Calculated properties

Formula; Method; new Ru–Cl bond length in the first product [angstrom]; Mayer bond order of the new Ru-Cl bond in the first product; Ru Hirshfeld charge (first product) [e]; Interatomic distance R(H-F) of the newly created bond in the second product [angstrom]; Mayer bond order between the newly bonded H and F atoms in the second product
gas-phase formation of RuOCl2F2 and HF from RuOClF3 and HCl by protonolysis; ωB97X-D3(BJ); 2.21; 1.05; 0.84; 0.93; 0.97